Computed values

Calculations on a Zn atom (bonded to 4 O; 1.85 Å from the defect) at an O vacancy (charge +2; the missing O was bonded to 4 Zn; nearest metals Zn at 1.9 Å, Zn at 1.9 Å, Zn at 2.1 Å, Zn at 2.3 Å and Zn at 3.4 Å) in In-Zn-O in the amorphous phase (In:Zn at. ratio 1:5) with r²SCAN (remark: such values missed their lab check; a learned potential made the glass; includes a lasting rearrangement of the glass) yield a quadrupole coupling C_Q of ⁶⁷Zn of 16.3 MHz and a field-gradient asymmetry η of 0.69.
With r2SCAN ΔSCF on r2SCAN+rVV10 geometries, we obtain for a Si atom (in Cl3Si; bonded to 3 Cl, and to 2 N of the surface) of the adsorbed product of the step N-H* + SiCl4 → N-SiCl3* + HCl on AlN(10-10), with one NH2 on each top Al and one H on each top N (coverage 1.08 per nm²) (remark: not checked against measurements; the product may have lower forms) a core-level Si 2p3/2 binding-energy shift (relative to Si bonded to 4 Cl in gaseous SiCl4) of -3.82 eV, an initial-state part of the Si 2p3/2 shift (relative to Si bonded to 4 Cl in gaseous SiCl4) of -2.57 eV and a final-state (screening) part of the Si 2p3/2 shift (relative to Si bonded to 4 Cl in gaseous SiCl4) of -1.25 eV.
Calculations on a Zn atom (bonded to 4 O; 2.47 Å from the defect) at an O vacancy (charge +2; the missing O was bonded to 1 Ga and 2 Zn; nearest metals Zn at 1.8 Å, Ga at 2.4 Å, Zn at 2.5 Å, Zn at 2.7 Å and Ga at 2.8 Å) in amorphous 1:3:6 indium-gallium-zinc oxide with LAK on r2SCAN geometries (remark: such values missed their lab check; a learned potential made the glass; includes a lasting rearrangement of the glass) yield a quadrupole coupling C_Q of ⁶⁷Zn of -30.5 MHz.
Calculations on vacancy-mediated niobium diffusion in ruthenium silicide (RuSi) (space group Pm-3m) (Si-substitutional, in a pair with V_Si, rich limits at Δμi = 0 or zero vacancy formation energy, whichever is reached first, without other compounds) with PBEsol on r2SCAN geometries (remark: the same calculation in r2SCAN missed its lab check; may not be converged with the cell's size; diffusion in real samples may be far faster) yield an activation energy of diffusion with equilibrium vacancies (Ru-rich) of 3.76 eV and an activation energy of diffusion with equilibrium vacancies (Si-rich) of 4.69 eV.
Calculations on a Si atom (bonded to 2 H and 2 N, and to 2 Ni of the surface) of intact adsorbed SiH2(NHtBu)2 on clean NiSi(010) surface (indexed in Pnma with b as the shortest axis) (adsorption density 0.44 nm⁻²) with PBEsol ΔSCF on r2SCAN+rVV10 geometries (remark: not checked against measurements; the thin slab distorts; the surface is metastable, as it has a lower form) yield a core-level Si 2p3/2 binding-energy shift (relative to Si bonded to 2 H and 2 N in gaseous SiH2(NHtBu)2, after adding the adsorbate-free surface's work function) of -0.32 eV.
With rev-vdW-DF2, we obtain for the reaction Hf(cyclo[CCHCHCHCH])CpCl* → Hf(cyclo[CCHCHCHCH])Cl* + (Cp)* on Hf/N-terminated HfN(100) (remark: this method missed its lab check) an activation barrier from the adsorbed reactant of 1.11 eV.
Calculations on a regular Si-Si bond with added H and F near the interface of Si4O5N2 on Si(001) (1.0 Å into the Si from interface 1) with r²SCAN (remark: one site in one model; a metastable level in HSE06; its rebonding leaves an atom further out short of a bond; the defect moves or rebonds away from this site; the same calculation in HSE06 missed its lab check) yield a transition level above valence band of Si (+2/+1) of 0.37 eV.
With r²SCAN, we obtain for niobium incorporated on the zirconium sublattice in monoclinic ZrO2 (space group P21/c) (total magnetic moment 1 μB for q = 0 and 2 μB for q = -1) (remark: from an extrapolated curve; such barriers missed their lab check, and real ones can be far lower) a classical capture barrier from the configuration-coordinate curves (electron capture at charge 0) of 0.02 eV and a Marcus capture barrier (electron capture at charge 0) of 0.02 eV.
Calculations on a w-Al0.67Sc0.33N(0001) capacitor (Al(111) electrodes, shorted, V = 0) (8 cation planes thick, ordered alloy with zigzag chains of the rarer cation, fcc Al strained to fit the film, abrupt single-domain model, polarized from bottom to top, with one N vacancy in the layer of cation plane 7 from the bottom, one per 55 Å², neutral cell) with PBEsol with a finer k-mesh on r2SCAN+rVV10 geometries (remark: not checked against measurements; an electrode reconstructed) yield a vacancy formation energy (relative to N2 at 0 K, uncorrected) of 4.26 eV.
With harmonic transition-state theory on RPBE//rev-vdW-DF2, we obtain for the reaction Ru(chd)(CO)3* → Ru(chd)(CO)2* + CO* on Ru(10-15) precovered with 5.9 NH per nm² (1.69 nm² cell, chd: 1,3-cyclohexadiene) (remark: the layer rearranges into a higher form than its reference, and a lower one may exist; the search may have missed a lower arrangement of the layer; may be too fast, as any rise to the separated fragments isn't counted) a log10 of the reaction probability per collision from the gas (300 °C, if the layer doesn't block it) of -4.9.
With ωB97X-D3(BJ), we obtain for the pre-reactive complex for gas-phase ligand exchange between TiHBr3 and AlH3 to form TiH2Br2 and AlH2Br (singlet spin state) a Ti-Br distance (bond that the reaction breaks) of 2.33 Å, a Ti-Br Mayer bond order (bond that the reaction breaks) of 1.21, a Al-H distance (bond that the reaction breaks) of 1.66 Å, a Al-H Mayer bond order (bond that the reaction breaks) of 0.58, a Ti-H distance (bond that the reaction forms) of 1.91 Å and a Ti-H Mayer bond order (bond that the reaction forms) of 0.38.
With harmonic transition-state theory on optB88-vdW//rev-vdW-DF2, we obtain for SiH2I2* dissociation into SiH2I* and I* on Si-terminated NiSi2(111) with 7.8 preadsorbed Cl atoms per nm² (supercell area of 1.15 nm²) (remark: the same calculation in rev-vdW-DF2 missed its lab check on clean surfaces' barriers; the surface itself rearranges; the layer rearranges into a higher form than its reference, and a lower one may exist; the barrier may be too high, as the path starts above the reactants' lowest state) a log10 of the backward rate constant in s⁻¹ (300 °C, per site at unit coverages) of 3.8.
Calculations on Te-site-doped 2H-MoTe2 (P63/mmc) with an atomic ratio F/(Te + F) of 1% (2.6×10²⁰ cm⁻³) (bulk van der Waals crystal, ordered neutral dopants, lattice fixed at undoped-host r2SCAN+rVV10 values, m (Cs) site, without spin-orbit coupling) with TASK on r2SCAN+rVV10 geometries (remark: not checked against measurements; another form is close in energy, and other methods may prefer it; one dopant per cell can't show mixed charge states) yield a number of free carriers per dopant in the host's bands of 0.00.
With binary-encounter-Bethe (BEB) theory on G0W0 levels//ωB97X-D3(BJ), we obtain for gaseous SiH3SiH (name: silylsilylene) (remark: this method missed its lab check) a peak total electron-impact ionization cross section of 9.55 Å².
With r2SCAN on r2SCAN+rVV10 geometries, we obtain for a surface N atom (bonded to 3 Ti, and to Ti of the adsorbate; 0.1 Å above the adsorbate-free surface's top heavy atom) beside the adsorbed product of the step N-TiCl3* + H → N-TiCl2* + HCl (earlier: TiCl4 binds at N-H and loses Cl as HCl) on TiN(111) with a full NH adlayer extending the nitrogen sublattice (adsorption density 1.08 nm⁻²) (remark: an idealized termination; the product may have lower forms) a Bader charge of N (ground state) of -1.48 e and a Bader charge of N (with the core hole, counting its charge) of -1.30 e.
With r²SCAN, we obtain for H interstitial close to the Si(001)/Al2O3 interface (3.7 Å into the Si from interface 1, the upper (001) face of Si against Al2O3, bonded to 2 Si at charge +1, bonded to 1 Si at charge -1, Fermi level at the VBM of Si, against H2 molecules) (remark: one site in one model; not checked against measurements) a formation energy (charge 0) of 1.36 eV and a formation energy (charge -1) of 2.03 eV.
With HSE06 on r2SCAN geometries, we obtain for a Zn atom (bonded to 5 O; 3.46 Å from the defect) at interstitial H (charge -1; as H on metal; nearest metals In at 1.9 Å, In at 2.0 Å, In at 2.2 Å, In at 3.0 Å and Zn at 3.3 Å) in In-Zn-O in the amorphous phase (In:Zn at. ratio 2:1) (remark: such values missed their lab check; a learned potential made the glass; usually not the lowest form at this charge; includes a lasting rearrangement of the glass) a quadrupole coupling C_Q of ⁶⁷Zn of 9.9 MHz.
Calculations on nickel incorporated on the zinc sublattice in zinc-blende ZnS (space group F-43m) (most stable configuration of each charge state) with DD-r2SCAN (remark: not checked against measurements) yield a relaxation volume (charge 0) of -1.3 Å³, a slope of the formation energy with tensile biaxial strain in the (001) plane (charge 0) of 5 meV/%, a slope of the formation energy with tensile strain under uniaxial stress along [110] (charge 0, minimum over orientations) of -5 meV/% and a slope of the formation energy with tensile strain under uniaxial stress along [110] (charge 0, maximum over orientations) of 10 meV/%.
Calculations on grain-boundary diffusion of N in the Σ9 (114)[1-10] symmetric tilt boundary of bcc W with GGA-PBEsol (remark: the same calculation in r2SCAN missed its lab check) yield an activation energy including any defect formation (along [1-10]) of 1.01 eV, an activation energy including any defect formation (along [22-1]) of 2.99 eV, an activation energy in the easiest direction minus the bulk's of 0.25 eV and an activation energy in the easiest direction minus the bulk's, plus the segregation energy of -2.28 eV.
With LAK on r2SCAN geometries, we obtain for a Ga atom (bonded to 4 O at 1.82 to 1.86 Å) (the 3rd highest in coupling of 3 such) in amorphous 1:4:1 indium-gallium-zinc oxide (defect-free, melt-quenched sample 5) (remark: such values missed their lab check; a learned potential made the glass) a quadrupole coupling C_Q of ⁷¹Ga of 11.1 MHz.
Calculations on the carbon–carbon complex (C_Si–C_Si) in β-Si3N4 (space group P63/m) (spin state with total moment 1 μB for defect charge -1 and 0 μB for defect charge -2, metastable form of the defect at charge -1) with HISS (remark: one charge is never the lowest (negative U); such values missed their lab check) yield an emission width at 0 K (electron capture at charge -1) of 0.71 eV and an emission width at 0 K (hole capture at charge -2) of 0.67 eV.
With r²SCAN, we obtain for an O atom (bonded to 3 In and 1 Zn; 2.60 Å from the defect) at an O vacancy with one H 2.8 Å away (charge -1; as H on metal; the missing O was bonded to 2 In and 1 Zn; the metals nearest to the vacant site are In at 1.8 Å, Zn at 1.9 Å, In at 2.5 Å, Zn at 2.7 Å and In at 3.6 Å) in In-Zn-O in the amorphous phase (In:Zn at. ratio 5:1) (remark: not checked against measurements; a learned potential made the glass; it may ionize in a larger cell; metals trap two of the electrons, and in HSE06 such forms are almost never as stable as charge +1; without the cell's charged background, about 0.2 eV higher per unit of positive charge; with the core hole its sign may differ) an initial-state O 1s binding-energy shift (relative to its element's mean in the defect-free film) of 0.43 eV and an initial-state O 1s binding-energy shift (relative to the same atom without the defect) of 0.19 eV.
Calculations on a bilayer of MoSiGeN4 (N-Ge-N-Mo-N-Si-N from the bottom) on MoSi2N4 in AbBcBbA AcCbCcA stacking (stacking listed bottom to top, anions in uppercase, layers strained to a common in-plane lattice constant) with r2SCAN+rVV10 (remark: not checked against measurements) yield an energy relative to AbBcBbA BaAcAaB stacking of 84.51 meV per unit cell, an interlayer spacing between the facing atomic planes of 3.416 Å and an electrostatic potential step (vacuum above minus below) of 570.9 mV.
With GGA-PBEsol, we obtain for diffusion of the pair of substitutional W and a vacancy on Ti sites along the (131) twin boundary in C54 TiSi2 (with a the shortest axis and c the longest) (remark: not checked against measurements) a segregation energy from the same defect in bulk TiSi2 (negative if bound) of -1.04 eV.